Computed values

Calculations on a neutral lattice vacancy in Fe [#139] (32-atom cell) with PBE yield a N(E) within ~0.4 eV of E_F of 1.292 states/eV per atom, a spin polarization near E_F of -0.01 %, a total magnetic moment per cell of 2.509 μ_B and a maximum local spin moment of 2.063 μ_B.

Calculations on the (11-20) surface of MgCd2ZnS4 [P3m1] (10.0 Å film) with HSE06@PBE yield an IP of 6.72 eV.